Simulation summary

Mo1 N3 Ta2(10-11) surface (P-62m) (9.7 Å thick layer) was studied in HSEsol, where its average DOS within approximately ±0.2 eV of the Fermi level equals 0.236 states/eV per atom. The (110) surface of V4MnAl (P4/mmm) (8.4 Å film) was studied in HSEsol, where its average DOS within approximately ±0.2 eV of the Fermi level equals 0.712 states/eV per atom. Al4 Ge1 Rh1(110) surface (I4_1/amd) (8.4 Å thick layer) was studied in LDA, where its average DOS within approximately ±0.2 eV of the Fermi level equals 0.314 states/eV per atom. Within mBEEF, Ba1 Ge2 Sn2(100) surface (I4/mmm) (9.8 Å thick layer) (remark: doubtful) is found to have an average DOS within approximately ±0.2 eV of the Fermi level of 0.439 states/eV per atom. Within mBEEF, the (10-10) surface of Ni2InGa2 (P-3m1) (11.0 Å film) is found to have an average DOS within approximately ±0.2 eV of the Fermi level of 0.441 states/eV per atom. Within HSE06, ordered In0.5Ga0.5Bi (C2/m) is found to have an average DOS within approximately ±0.2 eV of the Fermi level of 0.381 states/eV per atom. In2Te (Cmcm) was studied in SCAN+rVV10, where its average DOS within approximately ±0.2 eV of the Fermi level equals 0.371 states/eV per atom. The (110) surface of Ti3Sn (Cmcm) (5.0 Å film) was studied in r²SCAN+D3(BJ)+SOC, where its average DOS within approximately ±0.2 eV of the Fermi level equals 1.671 states/eV per atom. Within optB88-vdW, FeCoNi2 (P-3m1) is found to have an average DOS within approximately ±0.2 eV of the Fermi level of 1.052 states/eV per atom, an average v_F of 2.888 10⁵ m/s, a spin polarisation in the vicinity of the Fermi level of -67.31 % and a largest local magnetic moment (spin contribution) of 2.520 μB. C1 Mo1 S1(010) surface (Cmc2_1) (15.1 Å thick layer) was studied in LDA, where its average DOS within approximately ±0.2 eV of the Fermi level equals 0.483 states/eV per atom. Ag3 Ca1 Sr1 (Cmcm) was studied in v2-sregTM, where its average DOS within approximately ±0.2 eV of the Fermi level equals 0.469 states/eV per atom. A two-dimensional (2D) nanosheet of Co2 Ni1 Te6 (P-31m) (1-layer slab) was studied in vdW-DF (remark: doubtful: the k-mesh, or the interpolation on it, may be too coarse), where its average DOS within approximately ±0.2 eV of the Fermi level equals 0.453 states/eV per atom. Within HSE06, Nb2 Sc1 Si2(100) surface (P4/mbm) (17.1 Å thick layer) is found to have an average DOS within approximately ±0.2 eV of the Fermi level of 0.451 states/eV per atom. Within HSE06, Bi1 Ca2 S1 (R-3m) is found to have an average DOS within approximately ±0.2 eV of the Fermi level of 0.289 states/eV per atom and an average v_F of 6.933 10⁵ m/s. Ag7 Au2 Ga2(110) surface (C2/m) (13.9 Å thick layer) was studied in vdW-DF2, where its average DOS within approximately ±0.2 eV of the Fermi level equals 0.336 states/eV per atom. Ag5 Zr3(110) surface (P4/mmm) (7.1 Å thick layer) was studied in HISS, where its average DOS within approximately ±0.2 eV of the Fermi level equals 0.419 states/eV per atom.